[r2SCAN meta-GGA] scandium aluminum nitride ScAl₃N₄ [No. 156], (11-20) surface, film thickness 4.8 Å: mean distance to the nearest neighbour = 1.856 Å, distance between the film's outermost nuclei = 3.567 Å, shortest distance between two atoms = 1.796 Å
[DFT (PBEsol)] Ba-Al compound BaAl₄ [No. 139], (100) surface, film thickness 9.0 Å: mean distance to the nearest neighbour = 2.835 Å, distance between the film's outermost nuclei = 7.016 Å, shortest distance between two atoms = 2.647 Å
[DFT (PBEsol)] B1 ZnO (001) surface, film thickness 17.1 Å: mean distance to the nearest neighbour = 2.130 Å, distance between the film's outermost nuclei = 15.00 Å, shortest distance between two atoms = 2.109 Å
[DFT (PBE)] lithium niobium bismuth oxide Li₂NbBiO₆ [No. 148], (11-20) surface, film thickness 5.3 Å: mean distance to the nearest neighbour = 1.952 Å, distance between the film's outermost nuclei = 4.747 Å, shortest distance between two atoms = 1.767 Å
[DFT (PBE)] Mg-Cd compound Mg₂Cd [No. 63], (001) surface, film thickness 12.6 Å: mean distance to the nearest neighbour = 3.078 Å, distance between the film's outermost nuclei = 10.55 Å, shortest distance between two atoms = 3.045 Å
[DFT (PBEsol)] La-Au compound LaAu₃, thin (0001)-oriented layer, ca. 7 Å thick, outermost lanthanum exchanged for silver: mean distance to the nearest neighbour = 2.832 Å, height between the outermost atoms = 4.342 Å, distance from a replaced site to the nearest atom of the rest of the film = 2.779 Å
[r2SCAN meta-GGA] cesium palladium iodide Cs₂PdI₆ [No. 139], (100) surface, film thickness 4.4 Å: mean distance to the nearest neighbour = 2.974 Å, distance between the film's outermost nuclei = 3.755 Å, shortest distance between two atoms = 2.668 Å
[r2SCAN meta-GGA] TiO2 [P6222], (10-11) surface, 3.9 Å film: mean distance to the nearest neighbour = 1.871 Å, distance between the film's outermost nuclei = 2.007 Å, shortest distance between two atoms = 1.868 Å